{"compound": "monoclinic Hf2CoIn", "space_group": "C2/m", "method": "r2SCAN", "bulk elastic modulus [GPa]": 113}